Simulation summary

3C-SiC (space group F-43m), interstitial Ti / DD-RSH-CAM (remark: a lower state may be missing; this method missed its lab check) / max. stable charge state q 4 e / lowest value of q among the stable charge states 0.00 e
low-density amorphous structure of InGaZnO<sub>4</sub> at 4.75 grams per cubic centimetre, Ga atom (bonded to 5 O; 2.10 Å from the defect) at an O vacancy (charge +2; the missing O was bonded to 1 In, 1 Ga and 2 Zn; nearest metals Zn at 2.0 Å, Ga at 2.1 Å, Zn at 2.1 Å, In at 2.9 Å and Zn at 3.1 Å) / LAK on r2SCAN geometries (remark: such values missed their lab check; a learned potential made the glass) / ⁷¹Ga QCC (C_Q) 27.0 MHz
OSG (SiCOH) with one methyl group per three Si atoms (modeled as Si<sub>30</sub>C<sub>10</sub>O<sub>55</sub>H<sub>30</sub>), one N2 molecule, at one cell's bottleneck, centred 0.53 Å from the nearest atom of the undisturbed glass, closest contact N to H 2.46 Å / PBE0-D3(BJ) on r2SCAN+rVV10 geometries (remark: not checked against measurements; the glass is a bond-switching model) / energy barrier for permeation from the gas phase to the highest saddle point on the most favourable path through the glass 0.62 eV / energy barrier for diffusion along the easiest path through the glass (highest point minus lowest-energy site) 0.89 eV
vacancy-compensated Ca-doped Pca2₁ ZrO<sub>2</sub>, Ca on 3.12% of cation sites and vacancies on 1.56% of O sites, clamped to the polar phase's (001) plane at +3% biaxial strain, in its own lowest orientation, one quasi-random Zr31CaO63 cell / HSE06 on r2SCAN+rVV10 geometries (remark: not checked against measurements) / relative energy with respect to the ferroelectric Pca2_1 film -25.0 meV per formula unit
(2-1-10)-oriented Ru surface (space group P6<sub>3</sub>/mmc, no. 194), unreconstructed, terrace ending in a close pair of planes, vicinal to (10-10), lowest-energy edge termination in PBEsol, whose least coordinated atom is Ru with 7 neighbours / r2SCAN+rVV10 on rescaled PBEsol geometries (remark: not checked against measurements; run without spin, though a magnetic state lies lower) / E<sub>surf</sub> 4.02 J/m2
one Ti atom on free-standing monolayer 1H-WSe2 with a vacancy of one W and three of its Se neighbours (cut from the upper face) / RPBE on r2SCAN+rVV10 geometries (remark: the same calculation in r2SCAN+rVV10 missed its lab check) / depth of the deepest binding site below the free-atom energy (positive if bound) 6.39 eV / E<sub>TS</sub> − E<sub>free</sub> atom for penetration through the sheet -6.37 eV / energy at the most stable site relative to an adatom on the pristine sheet -5.21 eV / energy change from an adatom on the pristine sheet to the transition state for crossing the sheet -5.19 eV
Pt (space group Fm-3m, no. 225), shear displacement of 1/6[11-2] across the (111) slip plane, under 3% tensile strain along the plane's normal, counting the work against that constant stress / PBEsol on r2SCAN geometries (remark: not checked against measurements; the energy rises all the way to the end) / γ<sub>usf</sub> with in-plane atomic positions held fixed and relaxation along the plane normal 250 mJ/m²
β-Ga<sub>2</sub>O<sub>3</sub>(010) slab in vacuum (10 cation layers, bulk space group C2/m), indexed on a 12.2 × 3.0 × 5.8 Å cell, with 7 H2O taken up on each face per 69 Å² cell / r2SCAN on r2SCAN+rVV10 geometries (remark: the same calculation in r2SCAN+rVV10 missed its lab check) / E<sub>surf</sub> (mean of both faces, relative to the crystal and free H2O at 0 K) -0.50 J/m2 / average adsorption energy E<sub>ads</sub> per H<sub>2</sub>O molecule, referenced to the clean slab (negative if favourable) -1.247 eV
Al-covered Ni(111) surface (atomic Al adlayer), 0.85 nm² cell / rev-vdW-DF2 (remark: not checked against measurements) / average formation energy per adsorbate at a coverage of 1.2 nm⁻², relative to bulk Al -0.64 eV / average formation energy per adsorbate at a coverage of 9.4 nm⁻², relative to bulk Al -0.91 eV / average formation energy per adsorbate at a coverage of 11.8 nm⁻², relative to bulk Al -0.86 eV / average formation energy per adsorbate at a coverage of 14.2 nm⁻², relative to bulk Al -0.82 eV / average formation energy per adsorbate at a coverage of 15.3 nm⁻², relative to bulk Al -0.77 eV / average formation energy per adsorbate at a coverage of 18.9 nm⁻², relative to bulk Al -0.41 eV
coincidence interface of Pnma NiSi(010) with two sheets of graphene, matched at 4:21 surface cells, rotated by 12.6°, graphene strained by 2.4% and 1% / r²SCAN (remark: this method missed its lab check; an idealized interface; a lower structure may exist) / thermodynamic work of adhesion 0.09 J/m2 / work of separation with each face keeping its interfacial atoms 0.08 J/m2
a-SiO<sub>2</sub> slab with 4.1 surface OH per nm², reaction O-[C3H9Si]* + HfCl4 → O-HfCl3* + [C3H9Si]Cl at a full inhibitor layer of (dimethylamino)trimethylsilane (bound by SiMe3(NMe2) + H* → SiC3H9* + C2H7N; 2.8 per nm²), 1.45 nm² cell, gas at 10 Pa / transition-state theory on r2SCAN+rVV10 (remark: not checked against measurements; one patch of a glass that a learned potential made; the slab has a lower form; with estimated vibrations) / log10 of the attempt frequency for reaction from the adsorbed state in s⁻¹ at 250 °C 11.6 / log10 of the rate constant from the adsorbed state in s⁻¹ at 250 °C -1.5
Al(CH<sub>3</sub>)<sub>3</sub>F on the (321) surface of molybdenum / optB88-vdW//rev-vdW-DF2 (remark: the same calculation in rev-vdW-DF2 missed its lab check; a bond is so stretched that an adsorbate may be little more than its pieces) / formation energy ΔE<sub>f</sub> with respect to solid aluminum and gaseous CH<sub>4</sub>, HF and H<sub>2</sub> -1.78 eV
TaHF<sub>4</sub>⁻(g) → TaF<sub>4</sub>(g) + H⁻(g) / ωB97M-V//ωB97X-D3(BJ) (remark: not checked against measurements) / dissociation energy (T = 0 K) 3.35 eV
F-covered amorphous Al<sub>2</sub>O<sub>3</sub> (7.2 F atoms/nm²), reaction Al* + F* + Hacac(g) → Al(acac)* + HF(g) at a top Al atom (originally bonded to 2 O and 2 F), 1.11 nm² cell / RPBE//r2SCAN+rVV10 (remark: not checked against measurements; one patch of a glass that a learned potential made; the surface is metastable, as it has a lower form) / reaction energy for uptake of the ligand 0.20 eV
Si0.5Ge0.5(100)-(2×1), with one F on each dimer atom, etch step F2(g) → F (on a further Si and a further Ge) + F (on its neighbour Ge), with the surface's Si-Ge parted (the first reaction of F2 near the Ge-Ge back bond of (*Ge)2(*SiF)GeF), 1.22 nm² cell / transition-state theory on HSE06-D3(BJ)//r2SCAN+rVV10 (remark: r2SCAN+rVV10 missed its lab check on barriers; another bond may react more easily; one random arrangement of the alloy) / log10 of the pseudo-first-order rate constant in s⁻¹ per free site, from the gas at 1 Torr and 25 °C 1.0 / log10 of the pseudo-first-order rate constant in s⁻¹ per free site, from the gas at 1 Torr and 250 °C 1.9 / log10 of the pseudo-first-order rate constant in s⁻¹ per free site, from the gas at 1 Torr and 600 °C 2.5
the gas-phase dissociative electron attachment e⁻ + CH3CF3 → CH3CF2 + F⁻, parent molecule: 1,1,1-trifluoroethane / r2SCAN-D4//ωB97X-D3(BJ) (remark: not checked against measurements) / thermodynamic threshold energy at 0 K 1.99 eV
surface step Ru(CO)<sub>2</sub>(ads) → Ru(CO)(ads) + CO(ads) on CsCl-structured RuSi(110) with mixed Ru/Si termination / harmonic transition-state theory on rev-vdW-DF2 (remark: this method missed its lab check on barriers) / log10 of the forward rate coefficient in s⁻¹ at 200 °C 5.6 / log10 of the forward rate coefficient in s⁻¹ at 300 °C 6.9 / log10 of the forward rate coefficient in s⁻¹ at 400 °C 7.8 / log10 of the site-normalized backward rate constant in s⁻¹ at unit coverages, 300 °C 10.3
monoclinic (P21/c) HfO2 with uncompensated vacancies on 1.56% of the O sites, clamped to the polar phase's (001) plane at -2% biaxial strain, in its own lowest orientation, Hf32O63 cell / r²SCAN (remark: not checked against measurements) / pseudocubic lattice parameter, shortest axis 4.929 Å / intermediate pseudo-cubic cell parameter 5.140 Å / longest edge of the pseudocubic cell 5.354 Å
beta-Si<sub>3</sub>N<sub>4</sub>, Ta interstitial defect (Ta<sub>i</sub>) / DD-RSH-CAM (remark: a lower state may be missing; this method missed its lab check on levels) / free-to-bound emission linewidth at room temperature (hole capture in charge state +1) 0.58 eV
the reaction SiH3OCH3* → SiH2OCH3* + H* on Si-terminated NbSi2(10-12) / optB88-vdW//rev-vdW-DF2 (remark: not checked against measurements; the surface itself rearranges) / reaction energy relative to isolated adsorbed species, without coadsorbate interactions -0.68 eV
amorphous In-Zn-O with In:Zn = 1:2, Zn atom (bonded to 4 O; 3.14 Å from the defect) at interstitial H (charge -1; as a hydroxyl; nearest metals Zn at 2.5 Å, Zn at 2.5 Å, Zn at 2.7 Å, In at 2.9 Å and Zn at 3.1 Å) / r²SCAN (remark: such values missed their lab check; a learned potential made the glass; it may ionize in a larger cell; metals trap two of the electrons, and in HSE06 such forms are almost never as stable as charge +1; includes a lasting rearrangement of the glass) / C_Q (e²qQ/h) of ⁶⁷Zn 38.7 MHz / quadrupolar asymmetry parameter η<sub>Q</sub> 0.25
pristine (-111) facet of m-HfO<sub>2</sub>, surface O atom (bonded to H and 2 Hf; 0.1 Å above the adsorbate-free surface's top heavy atom) beside reacted H2O2 (split into HO2 (on Hf) and H (on O)), coverage 0.76 per nm² / r2SCAN+rVV10 (remark: other products may be lower) / O-H bond distance 0.96 Å / shortest O–Hf bond length 2.15 Å / longest O-Hf bond distance 2.17 Å
gas-phase dissociative ionization e⁻ + nPrOH → CH3CH2CHOH⁺ + H + 2 e⁻, parent molecule: 1-propanol / ωB97M-V//ωB97X-D3(BJ) / thermodynamic threshold energy at 0 K 10.43 eV
isolated In atom on a suspended pristine 1T-SnS<sub>2</sub> monolayer / r2SCAN+rVV10 (remark: this method missed its lab check; may not be converged) / E<sub>TS</sub> − E<sub>free</sub> atom for penetration through the sheet 1.37 eV / energy of the penetration transition state referenced to bulk In 4.01 eV
asymmetric 54.0° grain boundary (-2 -11 8)/(-4 -1 2) (Σ63) in fcc Ir / GGA-PBEsol (remark: not checked against measurements; a lower structure may exist) / grain boundary energy per unit area 2.16 J/m2
polar orthorhombic (Pca21) HfO2 with Al on 6.25% of the cation sites and compensating vacancies on 1.56% of the O sites, (001) film at -2% biaxial strain, one quasi-random Hf30Al2O63 cell, uniform polarization reversal through the tetragonal structure / LDA (remark: not checked against measurements) / energy barrier for polarization reversal 68.5 meV per formula unit / relative energy of the reversed state (initial state = 0, dopants not redistributed) 40.4 meV per formula unit / half of the polarisation reversal 2P_s along the c-axis 54.0 μC/cm²
isolated neutral Mn–Tl atom pair, lowest electronic state found / scalar-relativistic r2SCAN / excitation energy from the lowest to the next electron configuration found at 0.3 Å 0.12 eV / excitation energy from the lowest to the next electron configuration found at 0.5 Å 0.58 eV / excitation energy from the lowest to the next electron configuration found at 0.6 Å 0.77 eV / excitation energy from the lowest to the next electron configuration found at 0.7 Å 0.78 eV / excitation energy from the lowest to the next electron configuration found at 0.8 Å 0.86 eV / excitation energy from the lowest to the next electron configuration found at 0.9 Å 0.71 eV
wurtzite GaN (space group P63mc), N on Ga's site, charge +2 / r²SCAN / net Bader charge of one nitrogen atom located 0.0 Å from the centre of the defect 0.07 e / net Bader charge of one nitrogen atom located 1.3 Å from the centre of the defect -0.72 e / average Bader charge of 2 N atoms 1.4 Å from the defect center -0.89 e / net Bader charge of one nitrogen atom located 2.7 Å from the centre of the defect -1.58 e / average Bader charge of 2 Ga atoms 2.8 Å from the defect center 1.60 e / average Bader charge of 2 Ga atoms 2.9 Å from the defect center 1.61 e
CH<sub>2</sub>CH* → CH<sub>2</sub>* + CH* on Al-terminated Al<sub>3</sub>Ti(110) / harmonic transition-state theory on r2SCAN+rVV10//rev-vdW-DF2 (remark: the same calculation in rev-vdW-DF2 missed its lab check on barriers) / log10 of the forward rate coefficient in s⁻¹ at 200 °C 4.1 / log10 of the forward rate coefficient in s⁻¹ at 300 °C 5.7 / log10 of the forward rate coefficient in s⁻¹ at 400 °C 6.8 / log10 of the site-normalized backward rate constant in s⁻¹ at unit coverages, 300 °C 3.4
oxygen vacancy in amorphous Ga–Zn–O (Ga:Zn = 2:1), 168-atom sample no. 7 / r²SCAN (remark: a learned potential made the glass; not checked against measurements) / mean energy over all O sites relative to the most stable form found, charge +2, each only locally relaxed 2.34 eV / standard deviation of the energy over all O sites at charge +2, each only locally relaxed 0.88 eV
interstitial K in phosphosilicate glass, one P to every eight Si, charge +1, mean over cells' lowest sites / r²SCAN (remark: this method missed its lab check; the glass is a bond-switching model) / nearest-neighbor distance of K 2.60 Å
rutile TiO2 (space group P42/mnm), Nb on Ti's site, in the growth that favours it most, with chemical potentials relative to the elements of -1.17 eV for Nb and -2.73 eV for Ti / r2SCAN with HSE06 band edges (remark: not checked against measurements) / formation energy E<sub>f</sub> of the defect with charge +1 for a Fermi level at the top of the valence band -3.04 eV / formation energy with the Fermi level at midgap -1.35 eV